{"compound": "layered hexagonal (held flat) Al0.75Sc0.25N with Zr on 6.25% of the cation sites and compensating vacancies on 2.08% of the cation sites", "system": "clamped to the wurtzite phase's (0001) plane at +2% biaxial strain, one quasi-random Al32Sc12Zr3N48 cell", "method": "LDA", "remark": "not checked against measurements", "energy above the wurtzite film [meV per formula unit]": 62.1}
{"compound": "layered hexagonal (held flat) AlN with Ca on 16.7% of the cation sites and Zr on 16.7% of the cation sites", "system": "clamped to the wurtzite phase's (0001) plane at -2% biaxial strain, one quasi-random Al32Ca8Zr8N48 cell", "method": "PBEsol", "remark": "not checked against measurements", "energy above the wurtzite film [meV per formula unit]": 384.2}
{"compound": "GaN with 33.3% cation-site Lu doping in the layered-hexagonal (h-BN-type) phase, layers held planar", "system": "clamped to the wurtzite phase's (0001) plane at -2% biaxial strain, one quasi-random Ga32Lu16N48 cell", "method": "LDA", "remark": "not checked against measurements", "energy above the wurtzite film [meV per formula unit]": 446.3}
{"compound": "AlN with 33.3% cation-site Y doping in the layered-hexagonal (h-BN-type) phase, layers held planar", "system": "clamped to the wurtzite phase's (0001) plane at +2% biaxial strain, one quasi-random Al32Y16N48 cell", "method": "r2SCAN", "remark": "not checked against measurements", "energy above the wurtzite film [meV per formula unit]": 240.8}
{"compound": "AlN with 8.33% cation-site Y doping in the layered-hexagonal (h-BN-type) phase, layers held planar", "system": "clamped to the wurtzite phase's (0001) plane at +1% biaxial strain, one quasi-random Al44Y4N48 cell", "method": "r2SCAN", "remark": "not checked against measurements", "energy above the wurtzite film [meV per formula unit]": 342.5}